Calculated properties

compound & symmetry & system & functional & root-mean-square displacement of Te along one axis at 298 K by r2SCAN with dispersion forces [Å] \\
\hline
CsAuTe & Pmma, #51 & element: Te & r2SCAN+rVV10, harmonic & 0.160 \\